ordered InTe0.5Se0.5 (P4mm) by HSE -> formation energy per atom -0.38 eV atom⁻¹
Tl2CuAgS4 (I-4) by r2SCAN+D4 -> formation energy per atom -0.32 eV atom⁻¹
Al2BaC2 (P-3m1) by r2SCAN+D3(BJ) -> formation energy per atom -0.11 eV atom⁻¹
MoP4 (C2/c) by WC (remark: doubtful: it includes the strain energy of another functional's geometry) -> formation energy per atom -0.42 eV atom⁻¹
TaBaNO2 (P4mm) by SevenNet-l3i5 (machine-learned potential) -> formation energy per atom -2.33 eV atom⁻¹
Zn3Cd2S4Se (I-4m2) by PET-MAD-S 1.6 (machine-learned potential) -> formation energy per atom -0.91 eV atom⁻¹
Cu2SrBaAs2 (P-3m1) by optB88-vdW -> formation energy per atom -0.86 eV atom⁻¹
PtNbTa2 (P4/mmm) by r2SCAN+SOC -> formation energy per atom -0.37 eV atom⁻¹
Nb5Ru (Cmmm) by PET-OMat-S (machine-learned potential) -> formation energy per atom -0.14 eV atom⁻¹
ZnCdGe2As4 (I-4) by PET-OMat-S (machine-learned potential) -> formation energy per atom -0.11 eV atom⁻¹
Sr4Po3S (Pm-3m) by r2SCAN+D3(BJ)-ATM -> formation energy per atom -1.88 eV atom⁻¹
PbAlAg4Sr2Ge2 (C2) by GGA-PBEsol -> formation energy per atom -0.31 eV atom⁻¹